- α-cristobalite SiO2(101) with 4.9 single silanols per nm², reaction O-VOCl2* + NH3 → O-VOCl(NH2)* + HCl (co-reactant's ligand exchange; following O-H* + VOCl3 → O-VOCl2* + HCl; the grafted V is bonded to one O of the surface), 1.63 nm² cell: transition-state theory on r2SCAN+rVV10 (remark: this method missed its lab check on barriers; the products lie above the transition state) log10 of the reaction rate per free site in s⁻¹ from the gas at 1 Torr and 100 °C 0.3, log10 of the reaction rate per free site in s⁻¹ from the gas at 1 Torr and 200 °C 0.5, log10 of the reaction rate per free site in s⁻¹ from the gas at 1 Torr and 300 °C 0.6, log10 of the reaction rate per free site in s⁻¹ from the gas at 1 Torr and 400 °C 0.8, log10 k (s⁻¹) for barrier crossing from the adsorbed state, 100 °C 0.7, log10 k (s⁻¹) for barrier crossing from the adsorbed state, 200 °C 3.2
- Br-Ge(100) surface (2×1, 1 Br on each dimer atom), etch step (*Ge)2(*GeBr)GeBr + H2O(g) → (*Ge)2(*GeBr)Ge(OH) + HBr(g) (H2O replacing Br), A_cell = 1.28 nm²: transition-state theory on HSE06-D3(BJ)//r2SCAN+rVV10 with a ωB97M-V cluster correction (remark: r2SCAN+rVV10 missed its lab check on barriers) log10 of the reaction rate per free site in s⁻¹ from the gas phase at 1 Torr and 25 °C -10.7, log10 of the reaction rate per free site in s⁻¹ from the gas phase at 1 Torr and 250 °C -5.3, log10 of the reaction rate per free site in s⁻¹ from the gas phase at 1 Torr and 600 °C -2.3, log₁₀ of the surface reaction rate constant k (s⁻¹) from the adsorbed state at 25 °C -7.5, log₁₀ of the surface reaction rate constant k (s⁻¹) from the adsorbed state at 250 °C 0.9, log₁₀ of the surface reaction rate constant k (s⁻¹) from the adsorbed state at 600 °C 5.3
- Br-Si(100) surface (2×1, 1 Br on each dimer atom), etch step (*Si)2(*SiBr)SiBr + HF(g) → (*Si)2SiBrF + *SiHBr (HF breaking the Si-Si dimer bond), A_cell = 1.18 nm²: transition-state theory on rev-vdW-DF2//r2SCAN+rVV10 (remark: r2SCAN+rVV10 missed its lab check on barriers) log10 of the reaction rate per free site in s⁻¹ from the gas phase at 1 Torr and 25 °C -23.5, log10 of the reaction rate per free site in s⁻¹ from the gas phase at 1 Torr and 250 °C -12.2, log10 of the reaction rate per free site in s⁻¹ from the gas phase at 1 Torr and 600 °C -6.0, log₁₀ of the surface reaction rate constant k (s⁻¹) from the adsorbed state at 25 °C -16.3
- 1 ML H on diamond(111), i.e. one H atom per top-layer C atom, etch step (*C)3CH + HF(g) → (*C)3CF + H2(g) (HF replacing H), A_cell = 0.88 nm²: transition-state theory on RPBE//r2SCAN+rVV10 (remark: r2SCAN+rVV10 missed its lab check on barriers) log10 of the reaction rate per free site in s⁻¹ from the gas phase at 1 Torr and 25 °C -51.0, log10 of the reaction rate per free site in s⁻¹ from the gas phase at 1 Torr and 250 °C -27.3, log10 of the reaction rate per free site in s⁻¹ from the gas phase at 1 Torr and 600 °C -14.5